DFT results

Na2LiAsSe4 in I-4, no. 82
functional: GGA-PBEsol
remark: without LO-TO splitting
maximum zone-center phonon frequency (no LO-TO splitting): 392 cm⁻¹

CaIr2SiPb in I4mm, no. 107, with the lattice vectors of CaIr2SiGe
functional: r²SCAN
remark: without LO-TO splitting
maximum zone-center phonon frequency (no LO-TO splitting): 478 cm⁻¹

HfZr5Ga3N3 in Cm, no. 8
functional: r²SCAN
remark: without LO-TO splitting
maximum zone-center phonon frequency (no LO-TO splitting): 526 cm⁻¹

Mg2AgInSe4 in I-42m, no. 121
functional: r²SCAN
remark: without LO-TO splitting
maximum zone-center phonon frequency (no LO-TO splitting): 278 cm⁻¹